{"formula": "amorphous InGaZnO4 of low density (5.53 g/cm³)", "case": "O atom (bonded to 4 In at 2.05 to 2.27 Å), defect-free, quenched sample 5", "xc": "LAK on r²SCAN geometries", "remark": "such values missed their lab check; a learned potential made the glass", "quadrupole coupling C_Q of ¹⁷O [MHz]": 1.60}